{"compound": "AsHS2", "space_group": "Cc", "method": "DFT-r2SCAN", "total magnetic moment per atom [Bohr magnetons per atom]": 0.00}
{"compound": "Bi3O3Se", "space_group": "R-3", "method": "DFT-r2SCAN", "average volume per atom [Å³ per atom]": 21.1}
{"compound": "potassium hafnium oxide K4Hf5O12", "space_group": "P-3m1", "method": "DFT-HSE06", "ΔHf [eV atom⁻¹]": -3.06}
{"compound": "titanium vanadium carbide Ti2VC3", "space_group": "Immm", "method": "DFT-r2SCAN", "r2SCAN electron-phonon resistivity at 300 K in the lowest-resistivity direction, including any SOC correction [μΩ cm]": 24.25}
{"compound": "intermetallic CaAu4Al2", "space_group": "I4/mmm", "method": "DFT-r2SCAN", "total magnetic moment per atom [Bohr magnetons per atom]": 0.00}
{"compound": "intermetallic KIn4", "space_group": "I4/mmm", "method": "r2SCAN+rVV10", "average volume per atom [Å³ per atom]": 29.3}
{"compound": "YZnSn", "space_group": "P63/mmc", "method": "r2SCAN+rVV10", "density [g/cm^3]": 6.76, "energy relative to competing phases [meV/atom]": 81, "cohesive energy per atom [eV atom⁻¹]": 3.79, "DOS at the Fermi level [per eV per atom]": 0.42}
{"compound": "Ge3Te2Se", "space_group": "P-3m1", "method": "r2SCAN+rVV10", "total magnetic moment per atom [Bohr magnetons per atom]": 0.00}
{"compound": "strontium cobalt oxide Sr2CoO3", "space_group": "Immm", "method": "DFT-HSE06", "calculated direct band gap [eV]": 2.79}
{"compound": "rock-salt MnO", "space_group": "Fm-3m", "system": "start: HSE06", "method": "DFT (HSE06)", "HSE06 starting-point band gap for G0W0 [eV]": 2.89}
{"compound": "Hf15SiO32", "space_group": "P1", "method": "DFT-r2SCAN", "shear modulus [GPa]": 91, "modulus of elasticity in tension [GPa]": 236}
{"compound": "zirconium titanium arsenide ZrTi3As4", "space_group": "P3m1", "method": "isotropic Eliashberg theory in PBEsol", "isotropic Eliashberg Tc [K]": 0.0}
{"compound": "27R-carborundum", "method": "DFT-HSE06", "total magnetic moment per atom [Bohr magnetons per atom]": 0.00}
{"compound": "calcium titanium tin oxide CaTi2SnO6", "space_group": "Pmn21", "system": "(210) slab", "method": "DFT-r2SCAN", "VBM depth below vacuum [eV]": 5.90}
{"compound": "bismuth molybdenum oxide Bi14MoO24", "space_group": "P1", "system": "gap: HSE06, wavelength: 589, thickness: 500", "method": "r2SCAN with independent particles and HSE06's gap", "variation of the optical absorption onset with polarisation [eV]": 0.03, "absorption coefficient at 589 nm [per μm]": 0.00, "theoretical maximum solar cell efficiency for a film 500 nm thick [%]": 0.0, "ε∞ (IPA)": 5.08, "V-number": 19.3}
{"compound": "intermetallic W3Mo", "space_group": "Fm-3m", "method": "G0W0 from r2SCAN", "G0W0 quasiparticle lifetime of electrons 2 eV above the Fermi level [fs]": 14.8, "electron λ_inel (2 eV, G₀W₀) [nm]": 8.7, "electron λ_inel (5 eV, G₀W₀) [nm]": 1.9, "τh at 2 eV (G₀W₀) [fs]": 17.2, "inelastic mean free path (IMFP) of 2 eV holes from G₀W₀ [nm]": 9.4}
{"compound": "intermetallic Nb5Al", "space_group": "Cmmm", "method": "DFT-r2SCAN", "shear modulus [GPa]": 51, "modulus of elasticity in tension [GPa]": 139}
{"compound": "lead indium oxide PbIn2O5", "space_group": "Cmcm", "method": "DFT-r2SCAN", "ΔHf [eV atom⁻¹]": -1.48}
{"compound": "scandium gallium nitride ScGaN2", "space_group": "Pna21", "method": "DFT-HSE06", "ΔHf [eV atom⁻¹]": -1.13}
{"compound": "hafnium niobium carbide HfNb2C2", "space_group": "Immm", "method": "the Boltzmann equation for a metal (r2SCAN, scaled by Ziman's formula, with PBEsol's spin-orbit correction)", "phonon contribution to the electrical resistivity at 77 K (Ziman formula) [μΩ cm]": 1.95}
{"compound": "luzonite-type In3GaAs4", "space_group": "P-43m", "method": "r2SCAN with the gap of HSE06, with independent particles", "k_film(193 nm)": 2.62, "193 nm refractive index (RI) of the film": 1.55}
{"compound": "ditantalum silicide", "space_group": "Pnma", "system": "spin-orbit: if heavy", "method": "the Boltzmann equation for a metal (on r2SCAN's electron-phonon coupling, with PBEsol's spin-orbit correction)", "resistivity due to electron-phonon scattering at 300 K [μΩ cm]": 35.69, "r2SCAN electron-phonon resistivity at 300 K in the lowest-resistivity direction, including any SOC correction [μΩ cm]": 27.75, "r2SCAN electrical resistivity anisotropy ratio (max/min, including any SOC correction)": 1.81, "electron mean free path λ at 300 K (r2SCAN, with any SOC correction) [nm]": 7.8, "electron Drude lifetime τD at T = 300 K from r2SCAN, with spin–orbit correction if any [fs]": 16.7, "r2SCAN square-wire resistivity ρ (w = 8 nm, T = 300 K, any SOC correction included) [μΩ cm]": 48.6, "measured": "Ta2Si (I4/mcm): resistivity = 124 μΩ cm (293 K)"}
{"compound": "BaCaTi2O6", "space_group": "Amm2", "method": "DFT-HSE06", "ion-clamped dielectric constant": 4.35, "lowest optical phonon frequency ω_opt(Γ) [cm-1]": 94, "maximum zone-center phonon frequency with LO-TO splitting [cm-1]": 855}
{"compound": "copper cadmium oxide Cu2CdO4", "space_group": "I41/a", "method": "derived from AMSET without the carriers' screening of phonons (r2SCAN's bands fitted to HSE06's, with spin-orbit coupling), and from the phonons' Boltzmann equation (r2SCAN+U)", "peak n-type ZT at 300 K with the calculated lattice thermal conductivity": 0.027}